Relaxed structures from a DFT study of these cases:
- (1-ethyl-1,4-cyclohexadiene)(ethylbenzene)ruthenium adsorbed on bare Cu(111)
- the reaction Ru(PhEt)(Et-chd) → Ru(Et-chd)* + PhEt* (Ru(PhEt)(Et-chd) = (1-ethyl-1,4-cyclohexadiene)(ethylbenzene)ruthenium) on bare Cu(111)
- the reaction Ru(PhEt)(Et-chd) → RuC8H12* + C8H10* (Ru(PhEt)(Et-chd) = (1-ethyl-1,4-cyclohexadiene)(ethylbenzene)ruthenium) on bare Cu(111)
- the reaction Ru(PhEt)(Et-chd) → Ru(PhEt)* + Et-chd* (Ru(PhEt)(Et-chd) = (1-ethyl-1,4-cyclohexadiene)(ethylbenzene)ruthenium) on bare Cu(111)
- the reaction Ru(PhEt)(Et-chd) → C16H21Ru* + H* (by C-H scission; Ru(PhEt)(Et-chd) = (1-ethyl-1,4-cyclohexadiene)(ethylbenzene)ruthenium) on bare Cu(111)

They can include metastable forms and reference structures, such as a clean host or a free molecule. Learned potentials proposed many of the starting structures, and made any amorphous part.

A slab (C16Cu108H22Ru), relaxed in r2SCAN+rVV10 with the first 54 atoms held:
147
Lattice="13.0813 0 0 -6.5407 11.3288 0 0 0 30" pbc="T T F"
Cu 2.907 0 6
Cu 7.267 0 6
Cu 11.628 0 6
Cu 0.727 1.259 6
Cu 5.087 1.259 6
Cu 9.448 1.259 6
Cu -1.454 2.518 6
Cu 2.907 2.518 6
Cu 7.267 2.518 6
Cu 0.727 3.776 6
Cu 5.087 3.776 6
Cu 9.448 3.776 6
Cu -1.454 5.035 6
Cu 2.907 5.035 6
Cu 7.267 5.035 6
Cu -3.634 6.294 6
Cu 0.727 6.294 6
Cu 5.087 6.294 6
Cu -1.454 7.552 6
Cu 2.907 7.552 6
Cu 7.267 7.552 6
Cu -3.634 8.811 6
Cu 0.727 8.811 6
Cu 5.087 8.811 6
Cu -5.814 10.07 6
Cu -1.454 10.07 6
Cu 2.907 10.07 6
Cu 1.454 0 8.056
Cu 5.814 0 8.056
Cu 10.174 0 8.056
Cu -0.727 1.259 8.056
Cu 3.634 1.259 8.056
Cu 7.994 1.259 8.056
Cu 1.454 2.518 8.056
Cu 5.814 2.518 8.056
Cu 10.174 2.518 8.056
Cu -0.727 3.776 8.056
Cu 3.634 3.776 8.056
Cu 7.994 3.776 8.056
Cu -2.907 5.035 8.056
Cu 1.454 5.035 8.056
Cu 5.814 5.035 8.056
Cu -0.727 6.294 8.056
Cu 3.634 6.294 8.056
Cu 7.994 6.294 8.056
Cu -2.907 7.552 8.056
Cu 1.454 7.552 8.056
Cu 5.814 7.552 8.056
Cu -5.087 8.811 8.056
Cu -0.727 8.811 8.056
Cu 3.634 8.811 8.056
Cu -2.907 10.07 8.056
Cu 1.454 10.07 8.056
Cu 5.814 10.07 8.056
Cu 4.355 0.004 10.087
Cu 2.174 1.262 10.094
Cu 6.533 1.263 10.088
Cu 10.898 1.254 10.098
Cu -0.007 2.511 10.09
Cu 4.359 2.517 10.093
Cu 8.715 2.512 10.095
Cu 2.179 3.775 10.092
Cu 6.551 3.792 10.119
Cu 10.897 3.772 10.089
Cu 0 5.041 10.099
Cu 4.363 5.034 10.089
Cu 8.728 5.032 10.093
Cu -2.189 6.304 10.133
Cu 2.174 6.301 10.115
Cu 6.546 6.292 10.085
Cu -4.354 7.55 10.091
Cu 4.362 7.554 10.098
Cu -2.17 8.794 10.117
Cu 2.174 8.801 10.12
Cu 6.556 8.795 10.111
Cu -4.358 10.071 10.092
Cu 0.002 10.061 10.102
Cu 4.362 10.068 10.088
Cu 2.177 11.328 10.093
Cu 6.538 11.327 10.093
Cu -0.016 7.551 10.155
Cu 2.9 0.016 12.128
Cu 7.27 0.027 12.118
Cu 11.634 0.001 12.139
Cu 0.724 1.252 12.136
Cu 5.084 1.268 12.134
Cu 9.449 1.255 12.14
Cu 2.908 2.512 12.136
Cu 7.266 2.517 12.137
Cu 11.629 2.502 12.138
Cu 0.726 3.745 12.115
Cu 9.453 3.744 12.123
Cu 5.093 3.77 12.135
Cu -1.467 4.996 12.104
Cu 2.925 5.003 12.114
Cu 5.085 6.281 12.108
Cu -3.653 8.844 12.106
Cu 5.104 8.818 12.121
Cu -5.817 10.075 12.133
Cu -1.463 10.109 12.098
Cu 2.93 10.092 12.114
Cu 7.267 5.027 12.19
Cu 0.739 6.252 12.151
Cu 9.422 6.277 12.176
Cu 2.943 7.55 12.154
Cu 7.263 7.551 12.18
Cu 0.733 8.85 12.164
Cu -1.515 7.541 12.272
H 7.984 6.296 13.127
C -1.515 7.491 14.328
C -0.068 7.545 14.512
H -1.889 6.503 14.608
C 0.658 8.776 14.629
H -2.086 9.588 14.628
H 0.165 5.385 14.726
C 0.699 6.328 14.666
H 0.124 9.716 14.68
H 2.666 5.391 14.838
C 2.127 6.331 14.769
C 2.826 7.56 14.799
H -3.394 8.437 14.823
C 2.077 8.773 14.832
H 3.9 7.578 14.938
H 2.596 9.719 14.947
C -2.326 8.586 14.997
H -2.151 8.581 16.082
Ru 1.241 7.531 16.427
H 0.369 10.693 17.233
H 2.125 10.625 17.322
H -1.088 6.527 17.647
H 0.989 5.119 17.858
C 1.207 10.387 17.868
C -0.152 6.967 17.976
C 1.012 6.177 18.095
H 3.272 8.547 18.093
C 1.137 8.908 18.117
C 2.29 8.106 18.237
H -1.003 8.912 18.363
C -0.146 8.31 18.672
H 3.061 6.164 18.763
C 2.154 6.753 18.904
H 7.735 0.925 18.984
C 1.165 11.18 19.177
H 0.252 10.966 19.736
H -0.168 8.246 19.774
H 2.014 10.923 19.813
H 1.956 6.806 19.988

A slab (C16Cu108H22Ru, net moment 1.5 μB), relaxed in r2SCAN+rVV10 with the first 54 atoms held:
147
Lattice="13.0813 0 0 -6.5407 11.3288 0 0 0 30" pbc="T T F"
Cu 2.907 0 6
Cu 7.267 0 6
Cu 11.628 0 6
Cu 0.727 1.259 6
Cu 5.087 1.259 6
Cu 9.448 1.259 6
Cu -1.454 2.518 6
Cu 2.907 2.518 6
Cu 7.267 2.518 6
Cu 0.727 3.776 6
Cu 5.087 3.776 6
Cu 9.448 3.776 6
Cu -1.454 5.035 6
Cu 2.907 5.035 6
Cu 7.267 5.035 6
Cu -3.634 6.294 6
Cu 0.727 6.294 6
Cu 5.087 6.294 6
Cu -1.454 7.552 6
Cu 2.907 7.552 6
Cu 7.267 7.552 6
Cu -3.634 8.811 6
Cu 0.727 8.811 6
Cu 5.087 8.811 6
Cu -5.814 10.07 6
Cu -1.454 10.07 6
Cu 2.907 10.07 6
Cu 1.454 0 8.056
Cu 5.814 0 8.056
Cu 10.174 0 8.056
Cu -0.727 1.259 8.056
Cu 3.634 1.259 8.056
Cu 7.994 1.259 8.056
Cu 1.454 2.518 8.056
Cu 5.814 2.518 8.056
Cu 10.174 2.518 8.056
Cu -0.727 3.776 8.056
Cu 3.634 3.776 8.056
Cu 7.994 3.776 8.056
Cu -2.907 5.035 8.056
Cu 1.454 5.035 8.056
Cu 5.814 5.035 8.056
Cu -0.727 6.294 8.056
Cu 3.634 6.294 8.056
Cu 7.994 6.294 8.056
Cu -2.907 7.552 8.056
Cu 1.454 7.552 8.056
Cu 5.814 7.552 8.056
Cu -5.087 8.811 8.056
Cu -0.727 8.811 8.056
Cu 3.634 8.811 8.056
Cu -2.907 10.07 8.056
Cu 1.454 10.07 8.056
Cu 5.814 10.07 8.056
Cu 0 0.001 10.098
Cu 6.54 1.249 10.088
Cu 2.183 1.259 10.098
Cu 10.901 1.262 10.1
Cu 0.003 2.52 10.098
Cu 4.363 2.513 10.097
Cu 8.735 2.54 10.131
Cu 2.189 3.775 10.095
Cu 6.544 3.777 10.095
Cu 10.892 3.775 10.122
Cu -0.001 5.028 10.094
Cu 4.363 5.036 10.096
Cu 8.726 5.024 10.124
Cu -2.187 6.287 10.098
Cu 2.184 6.292 10.095
Cu 6.541 6.3 10.094
Cu -0.003 7.546 10.1
Cu 8.719 7.545 10.101
Cu 4.359 7.556 10.097
Cu -2.182 8.807 10.098
Cu 2.18 8.809 10.097
Cu 6.539 8.816 10.097
Cu -4.363 10.07 10.096
Cu -0.002 10.063 10.097
Cu 4.357 10.071 10.098
Cu -2.182 11.327 10.097
Cu 2.175 11.326 10.093
Cu 0.738 1.249 12.138
Cu 5.086 1.249 12.138
Cu 9.448 1.24 12.114
Cu -1.43 2.501 12.129
Cu 2.915 2.507 12.14
Cu 7.248 2.499 12.1
Cu 0.756 3.762 12.13
Cu 5.077 3.769 12.129
Cu -1.401 5.022 12.14
Cu 2.913 5.032 12.139
Cu 7.233 5.048 12.114
Cu 0.745 6.288 12.124
Cu 5.074 6.301 12.135
Cu -1.466 7.534 12.129
Cu 2.902 7.552 12.139
Cu 7.251 7.566 12.134
Cu -3.644 8.818 12.128
Cu 0.724 8.805 12.131
Cu 5.079 8.814 12.138
Cu -1.455 10.064 12.13
Cu 2.903 10.065 12.138
Cu 7.262 10.073 12.138
Cu -3.632 11.322 12.138
Cu 0.724 11.319 12.134
Cu 5.088 11.322 12.136
Cu 9.415 6.316 12.168
Cu 9.473 3.816 12.287
H 9.097 2.924 13.99
H -1.578 7.863 14.22
H 7.318 4.953 14.308
Ru -2.508 5.389 14.303
H -1.388 2.778 14.391
C 9.141 3.816 14.659
H 0.092 6.075 14.73
H 8.226 7.622 14.927
H -3.12 9.458 14.905
H 10.022 1.005 15.036
H 7.073 3.412 15.075
C 7.754 4.279 15.07
C -1.627 7.328 15.176
C 11.307 2.72 15.422
H 7.555 9.197 15.362
H 11.678 0.586 15.462
C -0.646 6.352 15.479
C 10.201 3.739 15.62
C 10.862 1.279 15.681
C -4.835 8.414 15.684
C -3.421 8.974 15.843
H -0.928 2.977 16.066
C -2.411 7.921 16.197
C 7.706 4.966 16.393
H 6.822 5.559 16.604
H 7.884 7.986 16.621
H -3.424 9.751 16.613
H 10.556 1.128 16.718
C -0.431 6.003 16.825
C 9.89 4.02 17.073
H 0.356 5.301 17.075
C 8.674 4.856 17.298
C -2.182 7.529 17.504
H 9.74 3.045 17.567
H -2.324 4.454 17.57
C -1.186 6.593 17.819
H 8.584 5.361 18.255
H -2.754 7.99 18.302
H -1.001 6.34 18.857

A slab (C16Cu108H22Ru), relaxed in r2SCAN+rVV10 with the first 54 atoms held:
147
Lattice="13.0813 0 0 -6.5407 11.3288 0 0 0 30" pbc="T T F"
Cu 2.907 0 6
Cu 7.267 0 6
Cu 11.628 0 6
Cu 0.727 1.259 6
Cu 5.087 1.259 6
Cu 9.448 1.259 6
Cu -1.454 2.518 6
Cu 2.907 2.518 6
Cu 7.267 2.518 6
Cu 0.727 3.776 6
Cu 5.087 3.776 6
Cu 9.448 3.776 6
Cu -1.454 5.035 6
Cu 2.907 5.035 6
Cu 7.267 5.035 6
Cu -3.634 6.294 6
Cu 0.727 6.294 6
Cu 5.087 6.294 6
Cu -1.454 7.552 6
Cu 2.907 7.552 6
Cu 7.267 7.552 6
Cu -3.634 8.811 6
Cu 0.727 8.811 6
Cu 5.087 8.811 6
Cu -5.814 10.07 6
Cu -1.454 10.07 6
Cu 2.907 10.07 6
Cu 1.454 0 8.056
Cu 5.814 0 8.056
Cu 10.174 0 8.056
Cu -0.727 1.259 8.056
Cu 3.634 1.259 8.056
Cu 7.994 1.259 8.056
Cu 1.454 2.518 8.056
Cu 5.814 2.518 8.056
Cu 10.174 2.518 8.056
Cu -0.727 3.776 8.056
Cu 3.634 3.776 8.056
Cu 7.994 3.776 8.056
Cu -2.907 5.035 8.056
Cu 1.454 5.035 8.056
Cu 5.814 5.035 8.056
Cu -0.727 6.294 8.056
Cu 3.634 6.294 8.056
Cu 7.994 6.294 8.056
Cu -2.907 7.552 8.056
Cu 1.454 7.552 8.056
Cu 5.814 7.552 8.056
Cu -5.087 8.811 8.056
Cu -0.727 8.811 8.056
Cu 3.634 8.811 8.056
Cu -2.907 10.07 8.056
Cu 1.454 10.07 8.056
Cu 5.814 10.07 8.056
Cu 4.354 0.006 10.09
Cu 10.9 1.245 10.098
Cu 2.185 1.274 10.121
Cu 6.544 1.258 10.089
Cu -0.001 2.519 10.1
Cu 4.353 2.53 10.139
Cu 8.726 2.516 10.099
Cu 10.898 3.748 10.057
Cu 2.184 3.767 10.128
Cu 6.54 3.778 10.108
Cu 0.011 5.04 10.084
Cu 4.363 5.035 10.107
Cu 8.737 5.041 10.113
Cu -2.175 6.292 10.083
Cu 2.162 6.299 10.11
Cu 6.548 6.294 10.098
Cu -4.348 7.54 10.12
Cu 4.355 7.549 10.098
Cu 0.007 7.552 10.092
Cu -2.19 8.835 10.06
Cu 2.175 8.81 10.105
Cu 6.541 8.804 10.101
Cu -4.366 10.065 10.098
Cu -0.003 10.064 10.104
Cu 4.362 10.062 10.102
Cu 2.179 11.323 10.098
Cu 6.54 11.322 10.092
Cu -1.462 4.914 12.047
Cu 0.711 1.241 12.124
Cu 9.451 1.241 12.138
Cu 5.102 1.253 12.107
Cu 7.285 2.512 12.118
Cu 11.622 2.467 12.138
Cu 0.708 3.776 12.136
Cu 9.453 3.758 12.143
Cu 2.892 5.069 12.106
Cu 7.297 5.052 12.125
Cu 5.097 6.307 12.13
Cu 7.282 7.548 12.137
Cu 2.896 7.554 12.141
Cu -1.464 7.667 12.054
Cu 5.087 8.802 12.145
Cu -1.455 10.108 12.133
Cu 2.904 10.059 12.143
Cu 7.268 10.06 12.141
Cu -3.638 11.32 12.123
Cu 0.735 11.323 12.139
Cu 5.086 11.305 12.144
Cu 5.107 3.798 12.181
Cu -3.552 6.29 12.238
Cu 0.651 6.296 12.243
Cu -3.635 8.823 12.15
Cu 0.725 8.81 12.163
Cu 2.903 2.524 12.256
Ru -1.417 6.279 14.027
H 7.248 2.269 14.476
H 3.024 5.253 14.453
H 5.082 1.036 14.615
H 1.515 3.26 14.64
H 2.58 1.081 14.719
C 2.583 3.185 14.83
C 3.173 1.979 14.875
H 8.239 6.088 14.852
H 7.365 3.902 15.116
C 4.811 4.263 15.113
C 3.327 4.444 15.141
H 5.419 5.165 15.085
H 8.505 7.793 15.138
C 5.412 3.068 15.204
C 4.608 1.8 15.255
C 6.899 2.928 15.292
H 9.974 4.388 15.565
C -2.916 6.551 15.626
C 8.687 6.799 15.557
H -2.357 8.645 15.581
H -0.658 3.944 15.724
C -2.414 5.216 15.663
C -0.595 7.385 15.734
C -1.99 7.63 15.674
H 0.103 8.21 15.686
C -1.022 4.963 15.752
H 0.954 5.865 15.761
C -0.112 6.049 15.775
H 3.023 4.804 16.138
H 4.652 1.371 16.268
C 7.383 2.34 16.618
H 8.472 2.276 16.631
H 6.997 1.331 16.774
C 8.024 6.662 16.927
H 6.951 6.848 16.852
H 8.167 5.658 17.332
H 7.064 2.96 17.46
H 8.443 7.374 17.641

A slab (C16Cu108H22Ru, net moment 0.7 μB), relaxed in r2SCAN+rVV10 with the first 54 atoms held:
147
Lattice="13.0813 0 0 -6.5407 11.3288 0 0 0 30" pbc="T T F"
Cu 2.907 0 6
Cu 7.267 0 6
Cu 11.628 0 6
Cu 0.727 1.259 6
Cu 5.087 1.259 6
Cu 9.448 1.259 6
Cu -1.454 2.518 6
Cu 2.907 2.518 6
Cu 7.267 2.518 6
Cu 0.727 3.776 6
Cu 5.087 3.776 6
Cu 9.448 3.776 6
Cu -1.454 5.035 6
Cu 2.907 5.035 6
Cu 7.267 5.035 6
Cu -3.634 6.294 6
Cu 0.727 6.294 6
Cu 5.087 6.294 6
Cu -1.454 7.552 6
Cu 2.907 7.552 6
Cu 7.267 7.552 6
Cu -3.634 8.811 6
Cu 0.727 8.811 6
Cu 5.087 8.811 6
Cu -5.814 10.07 6
Cu -1.454 10.07 6
Cu 2.907 10.07 6
Cu 1.454 0 8.056
Cu 5.814 0 8.056
Cu 10.174 0 8.056
Cu -0.727 1.259 8.056
Cu 3.634 1.259 8.056
Cu 7.994 1.259 8.056
Cu 1.454 2.518 8.056
Cu 5.814 2.518 8.056
Cu 10.174 2.518 8.056
Cu -0.727 3.776 8.056
Cu 3.634 3.776 8.056
Cu 7.994 3.776 8.056
Cu -2.907 5.035 8.056
Cu 1.454 5.035 8.056
Cu 5.814 5.035 8.056
Cu -0.727 6.294 8.056
Cu 3.634 6.294 8.056
Cu 7.994 6.294 8.056
Cu -2.907 7.552 8.056
Cu 1.454 7.552 8.056
Cu 5.814 7.552 8.056
Cu -5.087 8.811 8.056
Cu -0.727 8.811 8.056
Cu 3.634 8.811 8.056
Cu -2.907 10.07 8.056
Cu 1.454 10.07 8.056
Cu 5.814 10.07 8.056
Cu -0.002 0.005 10.14
Cu 4.361 0.004 10.089
Cu 10.901 1.247 10.109
Cu 2.174 1.266 10.105
Cu 6.539 1.258 10.1
Cu 0.001 2.526 10.119
Cu 4.361 2.52 10.099
Cu 8.712 2.515 10.095
Cu 2.174 3.78 10.11
Cu 6.541 3.777 10.103
Cu 10.883 3.752 10.055
Cu 0.009 5.039 10.079
Cu 4.36 5.033 10.103
Cu 8.725 5.039 10.113
Cu -2.184 6.304 10.085
Cu 2.184 6.294 10.095
Cu 6.543 6.289 10.099
Cu -4.358 7.547 10.104
Cu 4.365 7.548 10.095
Cu -0.001 7.553 10.099
Cu -2.175 8.812 10.097
Cu 2.18 8.804 10.095
Cu 6.544 8.812 10.103
Cu -4.361 10.069 10.1
Cu 0.002 10.066 10.1
Cu 4.364 10.069 10.108
Cu 2.176 11.323 10.095
Cu -1.503 4.964 12.014
Cu 2.916 0.004 12.116
Cu 5.084 1.264 12.137
Cu 9.421 1.255 12.124
Cu 2.909 2.536 12.134
Cu 7.256 2.516 12.144
Cu 11.613 2.511 12.128
Cu 5.087 3.779 12.147
Cu 9.427 3.757 12.144
Cu 2.918 5.04 12.145
Cu 7.272 5.035 12.145
Cu 0.763 6.317 12.141
Cu 5.095 6.291 12.144
Cu 7.282 7.534 12.134
Cu 2.926 7.559 12.132
Cu -3.623 8.806 12.129
Cu 0.727 8.811 12.148
Cu 5.091 8.798 12.128
Cu -1.453 10.079 12.122
Cu 2.888 10.063 12.126
Cu 0.718 11.326 12.144
Cu 0.741 1.286 12.164
Cu 0.711 3.828 12.195
Cu -3.602 6.287 12.187
Cu -1.451 7.557 12.165
Cu -5.798 10.049 12.151
Cu 5.068 11.323 12.175
Ru -0.775 5.951 14.098
H 3.324 0.375 14.684
H 10.521 0.376 14.828
H -1.054 2.353 14.846
C 11.596 0.241 14.886
C -0.638 1.352 14.914
H -3.608 7.424 14.924
H -1.438 8.599 14.872
H 4.952 9.421 14.948
C 0.739 1.179 15.036
C 5.602 10.29 14.97
H 1.392 2.047 15.063
H 1.869 6.083 15.09
H 1.025 8.421 15.082
H -3.487 10.027 15.132
C 6.981 10.123 15.097
H 7.398 9.124 15.171
C -5.245 11.227 15.152
C -0.994 7.717 15.325
C 0.87 6.305 15.448
C -3.772 11.055 15.377
H 9.337 5.796 15.565
C 0.464 7.734 15.722
C -1.824 6.696 15.831
C -3.32 6.787 15.769
H 0.407 4.261 15.996
C 0.051 5.286 15.967
C 3.178 0.059 16.813
C -1.171 5.687 16.762
H 0.626 8.039 16.771
H -1.835 4.832 16.914
H 2.955 1.101 17.049
H 8.088 7.392 17.02
H -2.292 11.23 16.953
C -3.904 7.337 17.073
H -3.519 8.338 17.276
H -3.902 10.762 17.527
H -0.936 6.1 17.758
H -3.645 6.7 17.922

A slab (C16Cu108H22Ru), relaxed in r2SCAN+rVV10 with the first 54 atoms held:
147
Lattice="13.0813 0 0 -6.5407 11.3288 0 0 0 30" pbc="T T F"
Cu 2.907 0 6
Cu 7.267 0 6
Cu 11.628 0 6
Cu 0.727 1.259 6
Cu 5.087 1.259 6
Cu 9.448 1.259 6
Cu -1.454 2.518 6
Cu 2.907 2.518 6
Cu 7.267 2.518 6
Cu 0.727 3.776 6
Cu 5.087 3.776 6
Cu 9.448 3.776 6
Cu -1.454 5.035 6
Cu 2.907 5.035 6
Cu 7.267 5.035 6
Cu -3.634 6.294 6
Cu 0.727 6.294 6
Cu 5.087 6.294 6
Cu -1.454 7.553 6
Cu 2.907 7.553 6
Cu 7.267 7.553 6
Cu -3.634 8.811 6
Cu 0.727 8.811 6
Cu 5.087 8.811 6
Cu -5.814 10.07 6
Cu -1.453 10.07 6
Cu 2.907 10.07 6
Cu 1.454 0 8.056
Cu 5.814 0 8.056
Cu 10.174 0 8.056
Cu -0.727 1.259 8.056
Cu 3.634 1.259 8.056
Cu 7.994 1.259 8.056
Cu 1.454 2.518 8.056
Cu 5.814 2.518 8.056
Cu 10.174 2.518 8.056
Cu -0.727 3.776 8.056
Cu 3.634 3.776 8.056
Cu 7.994 3.776 8.056
Cu -2.907 5.035 8.056
Cu 1.454 5.035 8.056
Cu 5.814 5.035 8.056
Cu -0.727 6.294 8.056
Cu 3.634 6.294 8.056
Cu 7.994 6.294 8.056
Cu -2.907 7.553 8.056
Cu 1.454 7.553 8.056
Cu 5.814 7.553 8.056
Cu -5.087 8.811 8.056
Cu -0.727 8.811 8.056
Cu 3.634 8.811 8.056
Cu -2.907 10.07 8.056
Cu 1.454 10.07 8.056
Cu 5.814 10.07 8.056
Cu 4.363 0.008 10.092
Cu 13.077 0.001 10.11
Cu 10.903 1.248 10.115
Cu 2.182 1.264 10.093
Cu 6.543 1.259 10.098
Cu -0.005 2.524 10.116
Cu 4.368 2.522 10.097
Cu 8.717 2.518 10.101
Cu 10.89 3.748 10.067
Cu 2.181 3.777 10.102
Cu 6.544 3.781 10.103
Cu 0.012 5.038 10.084
Cu 4.355 5.037 10.103
Cu 8.726 5.044 10.109
Cu -2.185 6.305 10.085
Cu 2.17 6.293 10.113
Cu 6.542 6.292 10.103
Cu -4.357 7.546 10.112
Cu 0.003 7.549 10.101
Cu 4.356 7.545 10.097
Cu -2.181 8.823 10.083
Cu 2.177 8.802 10.096
Cu 6.54 8.808 10.1
Cu -4.362 10.071 10.096
Cu 0.001 10.067 10.099
Cu 4.361 10.065 10.105
Cu 2.179 11.323 10.095
Cu -1.462 4.957 12.017
Cu 2.915 0.001 12.12
Cu 7.265 0.004 12.143
Cu 0.747 1.258 12.122
Cu 5.09 1.271 12.138
Cu 9.426 1.253 12.123
Cu 2.916 2.528 12.13
Cu 7.263 2.524 12.143
Cu 5.088 3.784 12.143
Cu 9.438 3.776 12.143
Cu 7.271 5.042 12.145
Cu 5.085 6.291 12.143
Cu 2.898 7.545 12.141
Cu 7.271 7.546 12.141
Cu -1.455 7.633 12.11
Cu -3.641 8.823 12.13
Cu 0.732 8.818 12.14
Cu 5.084 8.791 12.133
Cu -1.45 10.103 12.128
Cu 2.893 10.056 12.129
Cu 7.272 10.06 12.137
Cu 11.62 2.496 12.16
Cu 0.731 3.79 12.156
Cu 2.901 5.041 12.151
Cu -3.6 6.288 12.207
Cu 0.686 6.286 12.211
Cu 5.08 11.302 12.16
Ru -1.476 6.21 14.086
H 2.66 1.929 14.637
H -3.626 10.762 14.739
H 9.96 1.051 14.817
H -3.502 8.085 14.8
C 11.041 1.1 14.912
H 11.117 3.258 14.885
H -1.353 9.323 14.922
C 11.688 2.337 14.96
H 8.427 5.92 14.972
H 0.653 7.863 14.981
H 4.763 10.295 14.974
C 5.254 11.262 15.006
C -0.013 2.395 15.124
C 0.098 0 15.174
H 0.48 3.362 15.158
C -2.627 7.621 15.249
C 0.755 1.23 15.255
H -5.877 10.407 15.253
C -0.298 7.501 15.358
C 2.238 1.358 15.481
C 3.008 0.059 15.635
C -1.429 8.469 15.602
H 9.202 4.521 15.697
H 4.071 0.264 15.773
C 9.032 5.596 15.827
C -2.741 6.331 15.814
C -0.397 6.22 15.935
H 0.481 5.583 15.989
H 2.397 1.993 16.36
H -3.882 10.804 16.49
H -1.458 8.861 16.635
C -1.626 5.904 16.757
H -1.693 4.832 16.963
H 7.312 5.304 17.121
C 8.264 5.836 17.13
H 8.059 6.9 17.265
H -1.653 6.426 17.729
H 8.835 5.491 17.995

A slab (C16Cu108H22Ru, net moment 0.7 μB), relaxed in r2SCAN+rVV10 with the first 54 atoms held:
147
Lattice="13.0813 0 0 -6.5407 11.3288 0 0 0 30" pbc="T T F"
Cu 2.907 0 6
Cu 7.267 0 6
Cu 11.628 0 6
Cu 0.727 1.259 6
Cu 5.087 1.259 6
Cu 9.448 1.259 6
Cu -1.454 2.518 6
Cu 2.907 2.518 6
Cu 7.267 2.518 6
Cu 0.727 3.776 6
Cu 5.087 3.776 6
Cu 9.448 3.776 6
Cu -1.454 5.035 6
Cu 2.907 5.035 6
Cu 7.267 5.035 6
Cu -3.634 6.294 6
Cu 0.727 6.294 6
Cu 5.087 6.294 6
Cu -1.454 7.552 6
Cu 2.907 7.552 6
Cu 7.267 7.552 6
Cu -3.634 8.811 6
Cu 0.727 8.811 6
Cu 5.087 8.811 6
Cu -5.814 10.07 6
Cu -1.454 10.07 6
Cu 2.907 10.07 6
Cu 1.454 0 8.056
Cu 5.814 0 8.056
Cu 10.174 0 8.056
Cu -0.727 1.259 8.056
Cu 3.634 1.259 8.056
Cu 7.994 1.259 8.056
Cu 1.454 2.518 8.056
Cu 5.814 2.518 8.056
Cu 10.174 2.518 8.056
Cu -0.727 3.776 8.056
Cu 3.634 3.776 8.056
Cu 7.994 3.776 8.056
Cu -2.907 5.035 8.056
Cu 1.454 5.035 8.056
Cu 5.814 5.035 8.056
Cu -0.727 6.294 8.056
Cu 3.634 6.294 8.056
Cu 7.994 6.294 8.056
Cu -2.907 7.552 8.056
Cu 1.454 7.552 8.056
Cu 5.814 7.552 8.056
Cu -5.087 8.811 8.056
Cu -0.727 8.811 8.056
Cu 3.634 8.811 8.056
Cu -2.907 10.07 8.056
Cu 1.454 10.07 8.056
Cu 5.814 10.07 8.056
Cu 0.002 0.006 10.137
Cu 4.36 0.006 10.092
Cu 10.898 1.247 10.104
Cu 2.171 1.265 10.111
Cu 6.539 1.258 10.101
Cu 0.001 2.523 10.123
Cu 4.363 2.52 10.096
Cu 8.712 2.513 10.098
Cu 10.882 3.748 10.051
Cu 2.174 3.78 10.106
Cu 6.542 3.777 10.103
Cu 0.009 5.04 10.076
Cu 4.359 5.033 10.101
Cu 8.727 5.039 10.115
Cu -2.184 6.306 10.083
Cu 2.179 6.294 10.1
Cu 6.544 6.29 10.1
Cu -4.356 7.546 10.105
Cu 4.364 7.546 10.093
Cu 0.001 7.553 10.1
Cu -2.176 8.815 10.093
Cu 2.179 8.806 10.097
Cu 6.546 8.811 10.101
Cu -4.36 10.07 10.101
Cu 0.001 10.068 10.101
Cu 4.362 10.066 10.101
Cu 2.175 11.324 10.097
Cu -1.501 4.955 12.001
Cu 2.918 0.002 12.124
Cu 5.085 1.265 12.14
Cu 9.427 1.251 12.133
Cu 2.914 2.54 12.123
Cu 7.258 2.516 12.143
Cu 11.607 2.502 12.129
Cu 5.089 3.782 12.145
Cu 9.428 3.757 12.146
Cu 2.915 5.044 12.145
Cu 7.274 5.036 12.146
Cu 5.094 6.29 12.14
Cu 7.284 7.534 12.135
Cu 2.919 7.557 12.129
Cu -3.624 8.807 12.128
Cu 0.727 8.815 12.146
Cu 5.092 8.797 12.12
Cu -1.454 10.087 12.126
Cu 2.896 10.065 12.133
Cu 0.722 11.327 12.145
Cu 0.736 1.283 12.184
Cu 0.711 3.829 12.18
Cu -3.593 6.287 12.196
Cu 0.744 6.313 12.163
Cu -1.451 7.573 12.15
Cu -5.8 10.048 12.15
Cu 5.066 11.318 12.152
Ru -0.907 5.99 14.094
H 5.335 8.326 14.57
H 1.389 2.238 14.746
C 0.823 1.316 14.835
H -1.095 2.292 14.846
C 1.486 0.089 14.93
H 2.57 0.054 14.877
C -0.569 1.344 14.913
H -3.839 7.196 14.934
H -1.794 8.566 14.894
H 3.155 9.508 14.866
C 11.79 0.162 15.097
H 1.722 6.341 15.06
H 0.677 8.601 15.071
C -5.779 10.244 15.11
H 10.71 0.212 15.167
H -5.255 9.297 15.196
C 5.904 10.263 15.221
C -1.269 7.724 15.337
C 0.713 6.478 15.432
C 5.174 8.97 15.453
H 9.249 5.565 15.581
C 0.187 7.867 15.716
C 3.684 9.078 15.723
C -3.498 6.589 15.782
C -2 6.632 15.843
H 3.263 8.088 15.898
H 0.433 4.398 15.974
C -0.009 5.39 15.956
H 5.67 8.443 16.276
H 3.474 9.697 16.599
C -1.255 5.679 16.763
H 0.337 8.184 16.762
H -1.839 4.768 16.915
H 7.858 7.044 17.021
C 8.947 7.091 17.082
H -3.846 8.125 17.282
H -1.048 6.105 17.759
H 9.26 6.484 17.934
